hexagonal molybdenum monocarbide (MoC) [P6̄m2, hexagonal], vacancy-mediated migration of K, on the Mo sublattice, in a pair with one Mo vacancy | RPBE on r2SCAN geometries (remark: not checked against measurements; activation energies built on it missed their lab check) | barrier to long-range 3D migration: 4.47 eV | highest transition-state energy among the impurity hops, referenced to the ground-state impurity–vacancy complex: 4.47 eV
diffusion of the pair of substitutional Ta and a vacancy on Ni sites along the Σ5 (310)[001] symmetric tilt grain boundary in CsCl-type NiAl | r²SCAN (remark: not checked against measurements; a lower path may exist) | activation energy for migration along [001]: 2.20 eV | activation energy for migration along [13̄0]: 4.94 eV | lowest-direction migration energy relative to bulk: -0.57 eV | migration barrier in the easiest direction minus the bulk's, plus the segregation energy: -2.86 eV
orthorhombic iridium monosilicide (IrSi) [Pnma, orthorhombic], vacancy-mediated migration of Pd, at a Si lattice site with a paired Si vacancy, cell axes ordered b < a < c | RPBE on r2SCAN geometries (remark: not checked against measurements; an upper bound; activation energies built on it missed their lab check) | E_m along [010]: 0.75 eV | E_m (3D), upper bound: 1.83 eV | highest transition-state energy among the impurity hops, referenced to the ground-state impurity–vacancy complex: 0.16 eV
cubic tantalum carbide (TaC) [Fm3̄m, cubic], vacancy-mediated migration of In, on the C sublattice, in a pair with one C vacancy | PBEsol on r2SCAN geometries (remark: not checked against measurements; activation energies built on it missed their lab check) | barrier to long-range 3D migration: 3.11 eV | highest transition-state energy among the impurity hops, referenced to the ground-state impurity–vacancy complex: 2.94 eV
cubic ruthenium aluminide (RuAl) [Pm3̄m, cubic], vacancy-mediated migration of Ta, starting from Ta_Ru + V_Ru, lowest-energy pair with Ta moved to the Al site | RPBE on r2SCAN geometries (remark: not checked against measurements; an upper bound; activation energies built on it missed their lab check) | barrier to long-range 3D migration: 2.58 eV | highest transition-state energy among the impurity hops, referenced to the ground-state impurity–vacancy complex: 2.03 eV
diffusion of the pair of substitutional Mn and a vacancy on Al sites along the Σ5 (210)[001] symmetric tilt grain boundary in L12 Al3Sc | r²SCAN (remark: not checked against measurements) | activation energy for migration along [001]: 1.00 eV | activation energy for migration along [12̄0]: 1.59 eV | lowest-direction migration energy relative to bulk: -0.19 eV | migration barrier in the easiest direction minus the bulk's, plus the segregation energy: -1.66 eV
diffusion of the interstitial O in bulk Pnma NiSi | r2SCAN+rVV10 (remark: the same calculation in r2SCAN missed its lab check; some host atoms leave their sites in the lowest form) | diffusion barrier: 0.55 eV
Ti2AlC [P63/mmc], Au migration by the interstitial mechanism | RPBE on r2SCAN geometries (remark: not checked against measurements) | barrier to migration parallel to the (001) plane: 0.25 eV | E_m (3D), upper bound: 8.21 eV | transition-state solution energy of Au, highest saddle, vs. elemental bulk Au: 0.50 eV